Calculated properties

KRhF6, film, in (11-20) orientation,, around 8 angstroms thick, outermost fluorine swapped out for bromine by DFT (r2SCAN) (remark: doubtful: a missing or small moment may come from starting with too little spin, or none) → computed Eg^dir 0.478 eV
SrBeAsH [P3m1], (11-20)-oriented surface, thickness t = 9.9 Å by DFT (LDA) → computed Eg^dir 1.622 eV